Relaxed structures from a DFT study of an Al vacancy near the interface of SiO2 on the polar faces of Al0.25Ga0.75N

They can include metastable forms and reference structures, such as a clean host or a free molecule. Learned potentials proposed many of the starting structures, and made any amorphous part.

A periodic cell (Al19Ga59H6N75O73Si33, net moment 1 μB), relaxed in r2SCAN:
265
Lattice="11.4786 0 0 -0.4415 11.4701 0 0.8757 -0.6175 24.9292" pbc="T T T"
N 8.517 7.117 0.535
N 2.341 8.859 0.479
N 4.654 11.131 0.545
N 5.543 8.246 0.616
N 9.504 4.161 0.698
N 7.297 1.909 0.833
N 0.235 6.473 0.81
N 7.863 10.373 0.849
N 1.962 0.461 0.878
N 10.454 1.142 0.928
N 1.12 3.425 0.921
N 10.801 9.569 0.863
N 4.284 2.82 0.952
N 3.507 5.835 1.14
Ga 7.937 5.291 1.248
Ga 4.157 9.36 1.204
Ga 6.83 0.106 1.317
Ga 3.85 0.944 1.291
Ga 10.301 7.708 1.272
Ga 7.251 8.541 1.303
Al 1.101 10.105 1.295
Ga 9.075 2.392 1.397
Ga 6.117 3.431 1.386
Ga 11.211 4.719 1.411
Ga 1.958 7.128 1.415
Al 0.656 1.676 1.48
Ga 2.863 3.968 1.54
Al 9.539 10.876 1.455
N 4.816 5.919 1.787
N 4.855 6.196 3.22
N 10.269 7.753 3.246
N 4.093 9.269 3.22
N 1.114 10.022 3.216
N 6.789 0.113 3.282
N 3.754 0.9 3.275
N 0.639 1.66 3.342
N 8.997 2.425 3.343
N 5.934 3.251 3.35
N 11.175 4.713 3.343
N 8.025 5.479 3.266
N 7.16 8.505 3.262
N 9.461 10.818 3.326
N 2.799 3.997 3.445
N 1.932 7.066 3.367
Al 5.406 8.034 3.797
Ga 1.98 0.363 3.884
Ga 10.335 1.142 3.944
Ga 7.216 1.907 3.928
Ga 4.172 2.681 3.947
Ga 9.382 4.231 3.937
Al 6.321 4.984 3.908
Ga 0.128 6.514 3.933
Ga 8.505 7.249 3.898
Al 2.385 8.813 3.927
Ga 10.795 9.531 3.882
Ga 7.666 10.298 3.909
Ga 4.591 11.056 3.907
Ga 1.019 3.437 3.994
Al 3.157 5.757 3.985
N 5.401 8.028 5.734
N 1.949 0.367 5.833
N 6.306 5.007 5.803
N 2.403 8.771 5.846
N 10.781 9.537 5.831
N 10.322 1.133 5.878
N 7.192 1.867 5.881
N 4.129 2.671 5.892
N 0.989 3.462 5.918
N 9.435 4.236 5.887
N 3.215 5.779 5.859
N 0.173 6.474 5.897
N 8.52 7.27 5.858
N 7.622 10.331 5.873
N 4.606 11.029 5.881
Al 4.148 9.275 6.446
Al 6.769 0.115 6.475
Ga 3.711 0.862 6.485
Ga 0.618 1.637 6.493
Ga 8.977 2.417 6.459
Ga 5.905 3.211 6.489
Ga 2.783 3.966 6.476
Al 11.174 4.716 6.481
Ga 8.071 5.489 6.516
Ga 5.002 6.272 6.514
Al 1.913 7.016 6.456
Ga 10.293 7.772 6.482
Ga 7.164 8.525 6.48
Ga 1.058 10.065 6.477
Ga 9.429 10.8 6.455
N 6.763 0.13 8.377
N 3.676 0.904 8.442
N 0.652 1.593 8.436
N 8.976 2.402 8.382
N 5.869 3.248 8.446
N 2.812 3.933 8.409
N 11.18 4.687 8.363
N 1.925 6.983 8.353
N 10.274 7.794 8.428
N 4.185 9.249 8.365
N 1.069 10.118 8.441
N 9.439 10.786 8.394
N 8.031 5.462 8.472
N 5.059 6.266 8.506
N 7.127 8.499 8.456
Ga 2.386 8.784 8.928
Ga 10.308 1.12 8.984
Ga 7.209 1.927 9.029
Al 4.122 2.692 8.951
Ga 9.411 4.183 9.029
Ga 3.273 5.701 9.044
Ga 0.111 6.484 8.963
Ga 7.657 10.299 9
Ga 4.566 11.061 9.03
Al 1.963 0.39 9.066
Ga 1.031 3.408 9.052
Al 6.32 4.969 9.141
Ga 8.509 7.26 9.108
Ga 10.779 9.559 9.091
Al 5.422 8.027 9.158
N 4.089 2.743 10.788
N 10.302 1.135 10.889
N 9.431 4.117 10.941
N 0.153 6.506 10.888
N 2.365 8.707 10.864
N 7.693 10.303 10.92
N 1.996 0.407 11.017
N 7.255 1.928 10.982
N 0.994 3.325 10.997
N 3.204 5.737 11.031
N 4.534 11.036 11.022
N 6.316 4.946 11.103
N 8.534 7.256 11.051
N 10.829 9.593 11.092
Al 1.877 6.972 11.191
N 5.343 8.092 11.153
Ga 6.795 0.124 11.525
Ga 3.811 1.018 11.525
Ga 11.198 4.687 11.532
Ga 9.432 10.845 11.542
Al 0.552 1.556 11.574
Al 9.02 2.382 11.567
Ga 5.821 3.095 11.584
Ga 1.181 10.068 11.588
Ga 2.75 3.906 11.664
Ga 8.16 5.422 11.67
Ga 7.218 8.552 11.687
Al 3.945 9.351 11.667
Ga 4.975 6.227 11.81
Ga 10.327 7.756 11.757
O 5.063 1.964 13.034
O 2.671 9.755 13.121
O 11.714 0.971 13.192
H 2.806 3.793 13.182
O 6.945 -0.061 13.297
O 9.302 2.138 13.261
O 11.384 5.134 13.277
H 10.518 7.864 13.273
O 8.686 5.262 13.388
O 7.531 8.917 13.457
O 4.993 6.03 13.637
O 9.091 11.04 13.737
Si 10.293 1.087 13.966
Si 7.508 10.412 14.04
Si 10.076 5.232 14.199
Si 5.194 2.254 14.646
O 3.266 7.684 14.614
Si 3.001 9.268 14.686
O 6.372 3.395 14.772
O 4.401 10.021 14.91
Si 4.136 6.349 14.965
O 3.718 2.698 15.143
O 10.138 3.993 15.233
O 2.993 5.219 15.243
O 10.091 6.541 15.192
O 10.615 1.451 15.506
O 5.597 0.999 15.569
O 6.932 10.474 15.562
O 1.14 3.232 15.683
Si 2.678 3.736 15.815
O 1.883 9.527 15.827
O 7.744 5.568 15.902
Si 5.381 10.898 15.852
Si 11.055 2.947 16.019
Si 7.111 4.053 16.069
O 5.032 6.575 16.341
Si 8.937 6.647 16.301
O 8.617 8.242 16.534
O 8.12 2.983 16.745
O 10.909 9.626 16.657
O 5.91 4.255 17.146
Si 0.958 9.356 17.167
O 4.907 10.527 17.342
O 2.967 3.764 17.384
Si 9.458 9.367 17.362
O 10.611 3.052 17.587
O 8.599 10.72 17.64
Si 5.577 5.752 17.668
O 9.455 6.155 17.758
O 1.063 7.892 17.905
Si 9.054 2.943 18.082
O 1.432 10.483 18.251
O 6.906 6.259 18.503
Si 3.116 4.588 18.741
O 4.374 5.615 18.732
O 8.874 1.565 18.885
Si 8.417 5.756 18.938
O 9.857 8.878 18.86
Si 4.923 10.978 18.892
Si 8.461 0.015 18.971
O 1.812 5.513 18.98
O 4.456 0.85 19.068
O 8.553 4.139 19.075
O 6.883 -0.076 19.184
Si 1.368 7.041 19.28
Si 1.678 -0.422 19.772
O 3.373 3.401 19.799
O 4.443 9.689 19.77
O 2.064 1.142 19.93
Si 3.547 1.812 20.026
O 2.588 7.793 20.023
Si 9.936 9.801 20.202
O 11.188 10.813 20.202
O 8.898 6.446 20.313
O 11.563 6.866 20.272
O 8.649 10.759 20.279
Si 3.28 9.076 20.728
O 2.165 10.251 20.829
Si 10.182 7.084 21.08
O 10.02 8.677 21.336
O 4.297 1.823 21.453
O 5.714 -0.383 22.065
O 3.672 8.607 22.242
Si 5.25 1.077 22.492
O 10.136 6.421 22.586
O 6.236 8.571 22.944
O 6.573 1.895 22.962
O 11.651 4.293 23.329
O 1.65 7.268 23.274
O 10.333 1.939 23.362
Ga 7.227 3.51 23.423
O 8.913 4.082 23.386
O 1.638 0.889 23.489
O 7.482 6.231 23.453
Ga 6.066 10.273 23.472
O 7.792 10.87 23.533
O 8.833 8.322 23.624
Si 2.76 8.376 23.582
O 10.389 10.368 23.58
O 4.823 6.578 23.654
Si 9.022 6.733 23.73
O 2.11 9.884 23.692
O 4.215 0.734 23.757
Si 10.375 3.465 23.836
O 5.615 4.117 23.843
Ga 1.366 5.556 23.823
Ga 11.376 0.585 23.881
O 3 4.681 23.859
Si 6.283 7.3 23.878
Si 8.929 9.867 24.01
Si 2.81 -0.024 24.052
Si 4.474 5.129 24.239
H 8.188 1.224 24.739
H 2.048 2.826 24.827
H 11.607 9.038 24.771
H 5.107 2.271 24.87

A periodic cell (Al19Ga59H6N75O73Si33, charge -3), relaxed in r2SCAN:
265
Lattice="11.4786 0 0 -0.4415 11.4701 0 0.8757 -0.6175 24.9292" pbc="T T T"
N 2.247 8.859 0.439
N 8.467 7.174 0.511
N 5.47 8.183 0.64
N 4.579 11.065 0.567
N 9.404 4.15 0.659
N 6.342 4.757 0.703
N 0.059 6.458 0.697
N 0.953 3.345 0.813
N 1.85 0.407 0.854
N 10.344 1.121 0.939
N 7.205 1.838 0.892
N 4.128 2.664 0.921
N 10.735 9.57 0.866
N 7.798 10.317 0.85
N 3.127 5.703 0.98
Ga 1.798 7.081 1.228
Ga 10.221 7.717 1.247
Ga 4.091 9.281 1.225
Ga 6.766 0.039 1.331
Ga 3.736 0.84 1.294
Ga 2.721 3.866 1.341
Ga 11.125 4.694 1.331
Ga 7.965 5.39 1.258
Ga 7.162 8.494 1.326
Al 1.032 10.068 1.305
Ga 8.972 2.401 1.388
Al 0.557 1.635 1.463
Ga 5.9 3.186 1.503
Al 9.461 10.854 1.458
Al 3.388 5.793 3.038
N 1.935 7.059 3.202
N 10.268 7.724 3.236
N 4.09 9.239 3.243
N 1.093 9.993 3.222
N 6.764 0.077 3.306
N 3.716 0.862 3.283
N 0.62 1.653 3.328
N 2.805 3.974 3.289
N 11.174 4.696 3.285
N 8.048 5.445 3.26
N 7.169 8.498 3.284
N 9.44 10.804 3.333
N 8.968 2.41 3.35
N 5.904 3.195 3.428
N 5.033 6.234 3.57
Ga 1.948 0.34 3.871
Ga 10.317 1.138 3.924
Ga 7.194 1.872 3.949
Ga 4.113 2.686 3.926
Ga 1.061 3.467 3.928
Ga 9.389 4.219 3.916
Al 6.298 4.992 3.9
Ga 0.189 6.484 3.866
Ga 8.496 7.216 3.89
Al 5.416 7.968 3.854
Al 2.386 8.745 3.886
Ga 10.773 9.501 3.863
Ga 7.649 10.269 3.915
Ga 4.559 11.02 3.908
N 1.932 0.347 5.831
N 6.367 4.94 5.835
N 5.429 8.078 5.803
N 2.394 8.74 5.832
N 10.766 9.517 5.824
N 10.315 1.119 5.872
N 7.192 1.832 5.908
N 4.11 2.647 5.886
N 0.996 3.444 5.872
N 9.454 4.213 5.88
N 0.181 6.458 5.865
N 8.517 7.246 5.864
N 7.624 10.317 5.89
N 4.59 11.018 5.896
N 3.2 5.749 6.067
Ga 4.985 6.236 6.305
Ga 8.973 2.406 6.442
Ga 2.788 3.975 6.443
Al 11.192 4.697 6.439
Al 1.931 6.97 6.444
Ga 10.294 7.738 6.439
Al 4.141 9.257 6.441
Ga 1.053 10.033 6.432
Ga 9.424 10.789 6.435
Al 6.76 0.089 6.471
Ga 3.699 0.852 6.463
Ga 0.614 1.638 6.451
Ga 5.894 3.189 6.472
Ga 8.081 5.458 6.513
Ga 7.168 8.508 6.492
N 11.179 4.662 8.341
N 6.756 0.11 8.384
N 3.666 0.879 8.445
N 0.636 1.584 8.412
N 8.97 2.388 8.379
N 2.797 3.878 8.418
N 1.887 6.991 8.41
N 10.256 7.774 8.404
N 4.175 9.237 8.371
N 1.049 10.107 8.416
N 9.429 10.775 8.391
N 5.86 3.221 8.454
N 8.045 5.441 8.486
N 5.093 6.253 8.505
N 7.135 8.489 8.478
Al 4.115 2.672 8.941
Ga 3.305 5.677 8.903
Ga 0.077 6.46 8.931
Ga 2.378 8.793 8.895
Al 1.939 0.376 9.013
Ga 10.303 1.111 8.955
Ga 7.2 1.913 9.013
Ga 1.033 3.393 9.033
Ga 9.414 4.165 9.017
Ga 10.765 9.532 9.038
Ga 7.647 10.282 8.989
Ga 4.56 11.037 9.008
Al 6.312 4.96 9.113
Ga 8.5 7.239 9.099
Al 5.419 7.991 9.125
N 4.09 2.71 10.793
N 2.359 8.708 10.842
N 10.297 1.122 10.875
N 9.434 4.101 10.943
N 0.135 6.484 10.867
N 7.68 10.29 10.922
N 1.963 0.38 10.98
N 7.258 1.909 10.975
N 0.989 3.306 10.993
N 3.213 5.712 10.976
Al 1.886 6.946 11.006
N 4.529 11.015 11.021
N 6.318 4.923 11.106
N 8.53 7.24 11.055
N 10.809 9.566 11.056
N 5.339 8.082 11.154
Ga 3.772 0.973 11.426
Ga 6.784 0.116 11.522
Ga 11.203 4.675 11.519
Ga 1.152 10.037 11.507
Ga 9.426 10.828 11.476
Al 0.543 1.545 11.554
Al 9.017 2.367 11.554
Ga 5.825 3.08 11.581
Ga 2.754 3.908 11.632
Ga 8.155 5.402 11.662
Ga 10.328 7.729 11.736
Ga 7.208 8.534 11.682
Al 3.938 9.324 11.662
Ga 4.959 6.21 11.766
O 5.143 2.022 13.065
O 2.73 9.701 13.128
O 11.716 0.969 13.182
H 2.81 3.798 13.157
O 6.948 -0.068 13.298
O 9.304 2.131 13.255
O 11.382 5.12 13.272
H 10.525 7.863 13.25
O 8.686 5.267 13.395
O 7.532 8.914 13.459
O 4.989 6.06 13.619
O 9.094 11.039 13.775
Si 10.297 1.08 13.956
Si 7.515 10.409 14.039
Si 10.081 5.237 14.192
Si 5.25 2.293 14.661
O 3.329 7.713 14.741
Si 3.033 9.286 14.705
O 6.411 3.447 14.822
Si 4.18 6.352 14.975
O 4.391 10.1 14.961
O 3.765 2.711 15.168
O 10.161 4.01 15.245
O 10.109 6.55 15.189
O 3.026 5.23 15.251
O 10.64 1.465 15.494
O 5.67 1.048 15.6
O 6.944 10.474 15.568
O 1.175 3.24 15.681
Si 2.714 3.748 15.821
O 1.875 9.557 15.814
O 7.786 5.577 15.942
Si 5.412 10.941 15.882
Si 11.087 2.956 16.009
Si 7.16 4.063 16.12
O 5.104 6.534 16.344
Si 8.976 6.666 16.315
O 8.645 8.261 16.543
O 10.912 9.672 16.662
O 8.175 2.985 16.771
O 5.979 4.242 17.222
Si 0.967 9.398 17.164
O 2.994 3.788 17.392
Si 9.469 9.398 17.376
O 4.96 10.577 17.381
O 10.665 3.055 17.586
Si 5.623 5.748 17.698
O 8.597 10.742 17.661
O 9.504 6.187 17.771
O 1.056 7.936 17.91
Si 9.115 2.958 18.105
O 1.448 10.542 18.228
O 6.95 6.278 18.521
O 4.402 5.638 18.739
Si 3.14 4.612 18.754
Si 5.394 -0.447 18.938
O 8.937 1.583 18.91
O 9.877 8.909 18.866
Si 8.488 0.041 19.008
O 1.836 5.549 18.951
Si 8.467 5.786 18.957
O 4.481 0.891 19.089
O 8.625 4.169 19.078
O 6.913 -0.022 19.223
Si 1.382 7.07 19.28
Si 1.7 -0.37 19.759
O 3.391 3.432 19.81
O 4.464 9.725 19.792
O 2.106 1.182 19.949
O 2.619 7.827 19.98
Si 3.595 1.851 20.083
Si 9.977 9.831 20.213
O 11.199 10.877 20.156
O 8.935 6.508 20.31
O 11.59 6.869 20.278
O 8.672 10.765 20.3
Si 3.285 9.1 20.735
O 2.161 10.266 20.796
Si 10.218 7.11 21.114
O 10.114 8.712 21.337
O 4.369 1.873 21.478
O 5.739 -0.31 22.088
O 3.624 8.617 22.236
Si 5.263 1.132 22.6
O 10.113 6.449 22.599
O 6.131 8.549 22.985
O 11.512 4.244 23.241
O 1.537 7.301 23.222
O 6.477 1.922 23.29
O 8.811 4.114 23.271
O 10.2 1.912 23.356
O 7.386 6.239 23.427
O 1.519 0.851 23.464
O 5.297 4.124 23.472
O 2.794 4.727 23.52
O 8.756 8.314 23.545
Ga 5.99 10.256 23.502
Si 2.679 8.366 23.566
O 2.002 9.865 23.62
O 10.31 10.355 23.586
O 7.721 10.84 23.554
O 4.095 0.668 23.707
Ga 1.193 5.553 23.704
O 4.672 6.597 23.703
Si 8.932 6.721 23.712
Si 10.207 3.467 23.77
Ga 7.045 3.726 23.804
Ga 11.256 0.587 23.9
Si 6.156 7.256 23.911
Si 2.698 -0.061 24.022
Si 8.854 9.832 24.016
Si 4.234 5.085 24.138
H 1.835 2.723 24.718
H 8.021 1.238 24.797
H 5.14 2.11 24.844
H 11.554 9.045 24.774

A periodic cell (Al19Ga59H6N75O73Si33, charge -3), relaxed in r2SCAN:
265
Lattice="11.4786 0 0 -0.4415 11.4701 0 0.8757 -0.6175 24.9292" pbc="T T T"
N 8.489 7.168 0.508
N 2.281 8.839 0.478
N 5.475 8.183 0.619
N 4.589 11.074 0.583
N 9.417 4.148 0.686
N 6.335 4.765 0.699
N 3.104 5.662 0.658
N 0.14 6.445 0.723
N 1.861 0.397 0.889
N 7.218 1.843 0.91
N 1.022 3.357 0.891
N 10.75 9.56 0.872
N 7.808 10.317 0.861
N 10.365 1.124 0.963
N 4.122 2.686 0.986
Ga 7.967 5.387 1.245
Ga 10.269 7.692 1.224
Ga 4.103 9.276 1.222
Ga 6.776 0.041 1.334
Ga 3.741 0.854 1.304
Ga 11.157 4.688 1.331
Ga 1.955 6.989 1.267
Ga 7.17 8.487 1.307
Al 1.05 10.045 1.304
Ga 8.986 2.398 1.399
Ga 2.813 4.016 1.425
Al 0.585 1.645 1.482
Ga 5.907 3.194 1.504
Al 9.478 10.848 1.457
N 10.261 7.712 3.231
N 1.091 9.973 3.233
N 6.764 0.066 3.316
N 3.715 0.848 3.305
N 11.161 4.679 3.304
N 8.032 5.436 3.263
N 1.953 7.005 3.288
N 7.157 8.481 3.279
N 4.09 9.228 3.253
N 9.438 10.787 3.338
N 0.616 1.629 3.353
N 8.965 2.396 3.367
N 5.902 3.186 3.443
N 2.794 3.985 3.389
N 4.995 6.212 3.652
Al 5.408 7.952 3.845
Ga 1.947 0.319 3.876
Ga 10.309 1.119 3.927
Ga 4.115 2.66 3.932
Ga 1.031 3.435 3.937
Ga 9.376 4.209 3.914
Al 6.289 4.982 3.903
Al 3.276 5.745 3.901
Ga 0.16 6.474 3.859
Ga 8.489 7.205 3.88
Al 2.382 8.737 3.883
Ga 10.771 9.484 3.86
Ga 7.645 10.252 3.907
Ga 4.561 11.005 3.909
Ga 7.192 1.86 3.951
N 1.928 0.331 5.844
N 5.42 8.074 5.821
N 2.393 8.728 5.841
N 10.762 9.502 5.829
N 10.308 1.103 5.881
N 7.187 1.818 5.916
N 4.104 2.64 5.907
N 0.98 3.429 5.893
N 9.441 4.201 5.888
N 6.359 4.923 5.857
N 3.168 5.732 5.864
N 0.165 6.443 5.874
N 8.509 7.235 5.865
N 7.62 10.303 5.892
N 4.586 11.011 5.907
Ga 5.003 6.236 6.319
Ga 8.967 2.392 6.443
Al 11.174 4.685 6.445
Al 1.904 6.97 6.429
Ga 10.284 7.727 6.442
Al 4.135 9.255 6.45
Ga 1.046 10.018 6.438
Ga 9.418 10.773 6.435
Al 6.757 0.075 6.473
Ga 3.693 0.839 6.467
Ga 0.604 1.616 6.456
Ga 5.895 3.169 6.48
Ga 2.766 3.946 6.451
Ga 8.077 5.448 6.515
Ga 7.167 8.499 6.492
N 11.174 4.653 8.349
N 6.753 0.096 8.39
N 0.635 1.571 8.421
N 8.966 2.377 8.383
N 2.8 3.899 8.41
N 1.911 6.955 8.36
N 10.261 7.759 8.412
N 4.166 9.227 8.382
N 1.05 10.084 8.426
N 9.426 10.762 8.395
N 3.66 0.873 8.454
N 5.856 3.208 8.463
N 8.036 5.434 8.492
N 5.06 6.236 8.483
N 7.131 8.472 8.483
Al 4.11 2.666 8.937
Ga 0.096 6.45 8.929
Ga 2.373 8.759 8.898
Al 1.936 0.359 9.017
Ga 10.298 1.099 8.957
Ga 7.198 1.9 9.016
Ga 1.026 3.383 9.029
Ga 9.406 4.155 9.018
Ga 3.293 5.672 8.988
Ga 10.761 9.521 9.043
Ga 7.644 10.269 8.992
Ga 4.556 11.028 9.011
Al 6.306 4.948 9.106
Ga 8.502 7.228 9.103
Al 5.413 7.982 9.12
N 4.078 2.707 10.792
N 2.351 8.682 10.85
N 10.291 1.112 10.878
N 9.428 4.091 10.944
N 0.139 6.476 10.866
N 7.676 10.281 10.926
N 1.96 0.369 10.984
N 7.252 1.902 10.979
N 0.987 3.296 10.991
N 3.202 5.705 11.015
N 4.524 11.006 11.024
N 6.31 4.92 11.101
Al 1.873 6.937 11.111
N 8.527 7.232 11.059
N 10.805 9.558 11.063
N 5.335 8.068 11.152
Ga 3.768 0.965 11.426
Ga 6.781 0.108 11.526
Ga 11.195 4.663 11.515
Ga 1.149 10.027 11.514
Ga 9.421 10.82 11.486
Al 0.537 1.532 11.553
Al 9.011 2.357 11.557
Ga 5.819 3.073 11.579
Ga 2.744 3.884 11.652
Ga 8.152 5.395 11.662
Ga 10.322 7.723 11.736
Ga 7.206 8.528 11.685
Al 3.934 9.315 11.66
Ga 4.968 6.205 11.786
O 5.136 2.026 13.064
O 2.723 9.697 13.124
O 11.712 0.958 13.182
H 2.793 3.775 13.175
H 10.537 7.85 13.25
O 6.944 -0.072 13.301
O 9.303 2.124 13.258
O 11.389 5.125 13.263
O 8.694 5.261 13.39
O 7.523 8.909 13.462
O 4.997 6.052 13.631
O 9.088 11.033 13.782
Si 10.295 1.074 13.962
Si 7.507 10.404 14.046
Si 10.088 5.236 14.19
Si 5.252 2.298 14.662
O 3.332 7.712 14.724
Si 3.03 9.287 14.705
O 6.415 3.449 14.816
Si 4.18 6.353 14.984
O 4.385 10.105 14.957
O 3.77 2.72 15.173
O 10.174 4.006 15.236
O 10.115 6.55 15.182
O 3.023 5.233 15.252
O 10.645 1.464 15.496
O 5.672 1.051 15.595
O 6.932 10.469 15.573
O 1.183 3.238 15.689
Si 2.719 3.752 15.835
O 1.877 9.554 15.813
O 7.789 5.584 15.929
Si 5.402 10.945 15.889
Si 11.093 2.954 16.012
Si 7.163 4.071 16.114
O 5.099 6.543 16.349
Si 8.98 6.67 16.31
O 8.653 8.266 16.533
O 10.92 9.675 16.661
O 8.181 2.995 16.765
O 5.98 4.251 17.213
Si 0.973 9.402 17.171
O 3.003 3.798 17.402
Si 9.476 9.402 17.372
O 4.935 10.591 17.384
O 10.667 3.06 17.585
Si 5.627 5.754 17.703
O 8.604 10.747 17.651
O 9.507 6.187 17.762
O 1.067 7.942 17.914
Si 9.116 2.965 18.104
O 1.456 10.551 18.226
O 6.958 6.285 18.512
O 4.412 5.641 18.748
Si 3.148 4.618 18.771
Si 5.388 -0.434 18.946
O 8.937 1.586 18.902
O 9.877 8.912 18.862
Si 8.49 0.044 18.999
O 1.845 5.557 18.953
Si 8.473 5.793 18.955
O 4.49 0.91 19.111
O 8.627 4.176 19.076
O 6.915 -0.021 19.204
Si 1.394 7.077 19.288
Si 1.699 -0.362 19.76
O 3.4 3.437 19.821
O 4.46 9.742 19.803
O 2.107 1.189 19.951
O 2.628 7.836 19.986
Si 3.595 1.858 20.109
O 11.193 10.889 20.139
Si 9.977 9.837 20.208
O 8.942 6.521 20.3
O 11.595 6.878 20.275
O 8.669 10.767 20.292
Si 3.284 9.113 20.748
O 2.148 10.269 20.801
Si 10.225 7.118 21.113
O 10.12 8.722 21.333
O 4.344 1.868 21.514
O 5.755 -0.278 22.106
O 3.633 8.644 22.245
Si 5.257 1.149 22.638
O 10.119 6.449 22.588
O 6.173 8.582 22.98
O 2.804 4.779 23.146
O 5.362 4.216 23.217
O 8.823 4.127 23.299
O 11.52 4.265 23.294
O 1.542 7.322 23.267
O 6.449 1.942 23.362
O 10.215 1.922 23.375
O 7.4 6.258 23.417
O 1.539 0.845 23.495
Ga 6.008 10.278 23.513
O 4.668 6.649 23.596
Si 2.72 8.349 23.596
O 8.791 8.319 23.556
O 10.328 10.366 23.607
O 7.743 10.856 23.57
Ga 1.262 5.542 23.704
Si 8.946 6.722 23.709
O 2.038 9.853 23.669
O 4.109 0.668 23.753
Si 10.217 3.477 23.796
Ga 7.028 3.773 23.791
Ga 11.273 0.599 23.921
Si 4.208 5.089 23.881
Si 6.154 7.268 23.883
Si 8.87 9.838 24.025
Si 2.712 -0.069 24.059
H 8.028 1.252 24.815
H 1.941 2.734 24.796
H 11.576 9.035 24.78
H 5.109 2.142 24.905
